According to DFT-r2SCAN, Ba4Si2Se7S (Pm, #6) has a mean distance from Se to its nearest neighbour of 2.272 Å and a mean distance from S to its nearest neighbour of 2.124 Å.
According to DFT-HSE06, BaMgSeS (Pmm2, #25) has a mean distance from Se to its nearest neighbour of 2.579 Å.
According to DFT-r2SCAN, La2Al2Se3S (Pm, #6) has a mean distance from Se to its nearest neighbour of 2.539 Å and a mean distance from S to its nearest neighbour of 2.625 Å.
At the DFT-HSE06 level, Ba2CaB2Se4S2 (P-1, #2) shows a mean distance from Se to its nearest neighbour of 1.951 Å.
At the DFT-HSE06 level, Ba2Mg2Se3S (Pmm2, #25) shows a mean distance from Se to its nearest neighbour of 2.603 Å.
According to DFT-r2SCAN, KSnSe2S (P-1, #2) has a mean distance from Se to its nearest neighbour of 2.550 Å.
According to DFT-r2SCAN, ZnC4H4Se4 (C2, #5) has a mean distance from Se to its nearest neighbour of 1.829 Å.
At the r2SCAN+D3(BJ) level, InAl2Se3 (C2/m, #12) shows a mean distance from Se to its nearest neighbour of 2.429 Å.